Q: What does HISS give for Si on Al's site with added H near the interface of amorphous Al2O3 on amorphous InGaZnO4 (0.9 Å into the amorphous Al2O3 from interface 1) (remark: one site in one model; one charge is only metastable; the passivant doesn't stay bonded at the defect; the same calculation in HSE06 missed its lab check)?
A: The E(+2/+1) − E_V, with E_V of amorphous InGaZnO4 is 6.42 eV and the E(+2/0) − E_V, with E_V of amorphous InGaZnO4 is 4.22 eV.

Task: estimate the HISS result for Zn_Si defect near the interface between amorphous SiO2 and the amorphous InGaZnO4 beneath it (within a-SiO2, 2.1 Å beyond interface 2, first shell of 4 O) (remark: one site in one model; includes a wider rearrangement of the stack; involves a charge at which the stack's own anions bond to each other; not converged with the cell's size; the same calculation in HSE06 missed its lab check).
Answer: E(0/-2) − E_V, with E_V of amorphous InGaZnO4 2.37 eV

Q: What does HISS give for Zn_Hf defect near the interface between amorphous HfO2 and the amorphous InGaZnO4 beneath it (within a-HfO2, 2.6 Å beyond interface 2, first shell of 6 O) (remark: one site in one model; the glass itself may hold the carrier; includes a wider rearrangement of the stack; involves a charge at which the stack's own anions bond to each other; not converged with the cell's size; the same calculation in HSE06 missed its lab check)?
A: The E(+2/+1) − E_V, with E_V of amorphous InGaZnO4 is 0.91 eV.